1. Al3 Ca1 Ge2 La2 Pt1 (Amm2): DFT (r2SCAN) N(EF) including spin-orbit coupling 0.45 per eV per atom
2. Mn1 Si2 V5 (P-4m2): DFT (r2SCAN) E_f -0.51 eV atom⁻¹
3. As1 Cd1 P1 Sn1 (R3m): hybrid DFT (HSE06) calculated Eg^SOC 0.00 eV
4. C26H40FeN2O2 (P-1): r2SCAN+rVV10 me* (DOS) 7.7 m_e, effective density of states in the conduction band at 300 K 5.4e+20 cm⁻³, CB1–CB2 separation 0.03 eV, density of states effective mass of holes 26 m_e, effective density of states for holes at T = 300 K 3.4e+21 cm⁻³, energy offset between the first and second valence bands 0.07 eV